Calculations on a (001)-oriented surface of tetragonal Au-Cu-In compound AuCuIn in I4/mmm (20.4 Å film) with vdW-DF-cx yield a work function Φ of 4.2 eV.
Calculations on a freestanding sheet of monoclinic ordered Hf0.5Ti0.5Te2 in P2/m (3 layers) with rVV10 yield a work function Φ of 5.0 eV.
With HSE, we obtain for a (110)-oriented slab of Pd-Al compound PdAl (about 10 Å thick, with In for the outermost Al) a work function Φ of 4.4 eV.
Calculations on a (001)-oriented surface of tetragonal tantalum titanium oxide Ta2TiO6 in P42/mnm (17.8 Å film) with GGA-PBEsol yield a work function Φ of 3.5 eV.
Calculations on the Mg_Li defect in a sheet of lithium palladium iodide Li2PdI6 (1 in 8) with GGA-PBEsol yield a work function Φ of 5.3 eV.
Calculations on the (100) surface of CoPS in Pca21 (5.3 Å film) with GGA-PBEsol yield a work function Φ of 4.6 eV.
Calculations on a (110)-oriented surface of cubic strontium nickel silicide SrNiSi in P213 (8.8 Å film) with DFT-LDA yield a work function Φ of 1.9 eV.
With r2SCAN+SOC, we obtain for a (111)-oriented surface of cubic Rh-In compound RhIn2 in Fm-3m (7.2 Å film) a work function Φ of 4.2 eV.
With GGA-PBEsol, we obtain for a (110)-oriented surface of tetragonal Sc-Zr-Pd compound Sc2ZrPd3 in P4/mmm (4.6 Å film) a work function Φ of 3.6 eV.
Calculations on the (110) surface of Ti3TaRu4 in P4/mmm (10.9 Å film) with HSE yield a work function Φ of 4.6 eV.
Calculations on a (100)-oriented surface of tetragonal scandium aluminum silicide ScAl2Si in I-4m2 (5.8 Å film) with HSE yield a work function Φ of 3.7 eV.
With AM05, we obtain for the Al_Pt defect (site 1 of 2) in a sheet of hafnium titanium platinum selenide HfTiPt2Se8 (1 in 4) a work function Φ of 5.5 eV.
With vdW-DF-C09, we obtain for the (110) surface of half-Heusler HfPtPb in F-43m (4.5 Å film) a work function Φ of 3.8 eV.
Calculations on a (001)-oriented surface of orthorhombic LaCoO3 (lanthanum cobalt oxide) in Pnma (5.4 Å film) with GGA-PBEsol yield a work function Φ of 4.6 eV.
Calculations on the (11-20) surface of Nb4AlSiC2 in P-6m2 (4.7 Å film) with HSE yield a work function Φ of 3.8 eV.
Calculations on a (101)-oriented surface of tetragonal tungsten ruthenium silicide WRu3Si2 in P4/mmm (11.0 Å film) with DFT-LDA yield a work function Φ of 4.6 eV.
With TM, we obtain for a (100)-oriented surface of tetragonal nickel zirconium germanide Ni2ZrGe2 in P4/nmm (5.7 Å film) a work function Φ of 4.3 eV.
Experimentally, Ga (Cmce) has a work function of 4.2 eV (metallic). Calculations on a (110)-oriented surface of elemental gallium-III (6.0 Å film) with MVS (remark: doubtful: the run may have ended in a false, metastable or unconverged electronic or spin state) yield a work function Φ of 4.7 eV.
With GGA-PBEsol, we obtain for a (010)-oriented surface of monoclinic Si2CGe in C2/m (7.0 Å film) a work function Φ of 4.8 eV.
With GGA-PBEsol, we obtain for a (110)-oriented surface of tetragonal Ta-W-Mo compound TaW2Mo4 in I4mm (6.7 Å film) a work function Φ of 4.8 eV.
Calculations on a (11-20)-oriented slab of Pd-Au-Cu-Sn compound PdAuCuSn2 (about 9 Å thick (on the ordered crystal's own axes), with In for the outermost Sn) with HSE yield a work function Φ of 4.5 eV.
With GGA-PBEsol, we obtain for a (100)-oriented surface of tetragonal calcium palladium gallium germanide CaPdGa2Ge in I4mm (8.2 Å film) a work function Φ of 4.0 eV.
With HISS, we obtain for a (110)-oriented surface of tetragonal Ti2Nb2CN3 in P4/mmm (8.6 Å film) a work function Φ of 3.0 eV.
Calculations on a (11-20)-oriented surface of hexagonal niobium gold aluminum carbide Nb4AuAlC2 in P-6m2 (6.2 Å film) with r²SCAN (remark: doubtful: the cells may differ in a second way, such as a distortion that only some of them made, so their differences needn't come from the stated change) yield a work function Φ of 3.6 eV.
With r²SCAN, we obtain for the (100) surface of La2AlSi in P21/m (5.8 Å film) a work function Φ of 3.3 eV.
With r²SCAN, we obtain for a (11-20)-oriented slab of Ba-Ag-Al compound BaAg2Al (about 11 Å thick (on the ordered crystal's own axes), with Au for the outermost Ag) a work function Φ of 3.2 eV.
With r²SCAN, we obtain for a (11-20)-oriented surface of hexagonal hafnium tantalum boride HfTaB4 in P6/mmm (4.7 Å film) a work function Φ of 4.7 eV.
With GGA-PBEsol, we obtain for the (001) surface of Sr2O5I in C2 (16.9 Å film) a work function Φ of 3.7 eV.
With r2SCAN+SOC, we obtain for the (110) surface of LaYAg2 in Fm-3m (10.4 Å film) a work function Φ of 3.0 eV.
With r²SCAN, we obtain for a freestanding sheet of NbS2 (niobium disulphide) a work function Φ of 5.5 eV.
With r2SCAN+D3(BJ), we obtain for a (100)-oriented surface of tetragonal CaPd2PAs in I4mm (8.4 Å film) a work function Φ of 4.1 eV.
Calculations on the (001) surface of Co8In in I4/mmm (3.6 Å film) with HSE (remark: doubtful: the cells may be in different spin or electronic states, so their differences needn't come from the stated change) yield a work function Φ of 4.2 eV.